With GFN1-xTB (tight binding), we obtain for AlInGa4P4As2 in Cm, monoclinic ((100) in-plane biaxial strain of +2%) an elastic strain energy of 7.756 meV per atom and an average in-plane stress (tensile positive) of 2.633 GPa.
Calculations on pilsenite (Bi4Te3) in R-3m, rhombohedral (under biaxial strain of +3% in the (0001) plane, other dimensions fixed) with DFT (LDA) yield an elastic strain energy of 19.17 meV per atom and an average in-plane stress (tensile positive) of 2.886 GPa.
Calculations on CsPbCl2Br perovskite in P4/mmm, tetragonal (uniaxially strained by -3% along [100], zero transverse strain) with SevenNet-l3i5 (machine-learned potential) yield an elastic strain energy of 5.519 meV per atom and a uniaxial stress σ (positive in tension) of -1.571 GPa.
With Tersoff (force field), we obtain for 15R-SiC in R3m (+1.5% biaxial strain in the (0001) plane) an elastic strain energy of 8.329 meV per atom and an average in-plane stress (tensile positive) of 8.372 GPa.